Task: estimate the PET-OMat-S (machine-learned potential) result for FeMoPPb in Pm.
Answer: minimum optical phonon frequency ω_min at the Γ point (imaginary modes negative) 57.78 1/cm

Q: What does GGA-PBE give for Cd4TeSe3 in P-43m (on the lattice of Hg4TeSe3)?
A: The calculated band gap is 0.37 eV.

Q: What does GGA-PBE give for pyrargyrite (silver orthothioantimonite) (pressure: 0.5 GPa)?
A: The relative volume variation is -2.192 %.

Task: estimate the SevenNet-0 (machine-learned potential) result for FeBiS3 in R3m.
Answer: atomic volume 19.1 Å3/atom

Q: What does GGA-PBEsol give for cesium strontium iodide in Pm-3m?
A: The formation enthalpy is -1.81 eV per atom.

Task: estimate the MACE-MPA-0 (machine-learned potential) result for Ni3Pt2Fe3 in P4mm.
Answer: polycrystalline shear modulus in the Voigt-Reuss-Hill approximation 83.85 GPa, VRH Young's modulus 220.3 GPa, C11 255.0 GPa, C12 167.7 GPa, C13 159.5 GPa and C33 292.2 GPa

Task: estimate the GGA-PBEsol result for ordered Sn0.25Si0.5Ge0.25S2 in P2.
Answer: direction-averaged hole mass mh (harmonic mean) 2.198 mₑ

Q: What does r²SCAN give for Fe2Co5 in I4/mmm (remark: doubtful)?
A: The atomic volume is 11.1 Å3/atom.